Simulation summary

crystal  space group  system  functional  remark  result
Si2N2O  Cmc21  Al on Si's site next to interstitial H, in its lowest form at each charge  HSE06  the supercell may bias an open shell's anisotropy; a charge isn't stable at this strain; not checked against measurements  defect level E(+1/0) − E$_v$, (001) biaxial strain of +2% -0.015 eV
ordered Hf$_{0.5}$Zr$_{0.5}$O$_2$  Pc, No. 7  W$_{Hf}$–Mg$_{Hf}$, an ordered alloy, in its lowest form at each charge  HSE06  the supercell may bias an open shell's anisotropy; it may have changed its form; not checked against measurements  defect level E(-1/-2) − E$_v$, (001) biaxial strain of +2% 3.928 eV
argutite (GeO$_2$)  -  Pt$_{Ge}$ defect, in its lowest form at each charge  HSE06  the supercell may bias an open shell's anisotropy; it may have changed its form; not checked against measurements  defect level E(+1/0) − E$_v$, (001) biaxial strain of +2% 0.518 eV